Simulation summary

PET-OMat-S (machine-learned potential) predicts that V₄Nb₂MoWTe₁₆ [Amm2, No. 38] (remark: doubtful: it includes the strain energy of another functional's geometry) has an excess enthalpy over a mechanical mixture of Pmm2 V₂NbMoTe₈ and Pmm2 V₂NbWTe₈ of 1.165 meV atom⁻¹.